Computed values

With rev-vdW-DF2//r2SCAN+rVV10, we obtain for the reaction As(CH3)3(g) → As(CH3)2* + CH3* (dissociative adsorption) at the two atoms of one dimer (bare As and bare As) on bare c(4×4)β-reconstructed GaAs(001) surface (the dimer is the middle one of its block, 1.28 nm² cell) (remark: r2SCAN+rVV10 missed its lab check on barriers; the saddle covers only part of the step; the saddle may be that of another motion) an activation energy with respect to the adsorbed reactant of 2.72 eV and an apparent barrier referenced to separated reactants of 2.22 eV.
Calculations on the ligand transfer Cl* + Sn(acac)2 → acac* + SnCl(acac), which hands acac to a top Ni atom (originally bonded to 5 Cl) on NiCl2(10-14) surface (1.44 nm² cell) with RPBE//r2SCAN+rVV10 (remark: r2SCAN+rVV10 missed its lab check on barriers; a lower path may exist; crowded by its periodic images; no saddle was found; the barrier may be largely the molecule's release from another site) yield a reaction barrier with respect to the adsorbed reactant of -0.36 eV.